Calculated properties

## YMnAl5 [P4/mmm]
r2SCAN meta-GGA results
electronic DOS at the Fermi energy: 0.43 per eV per atom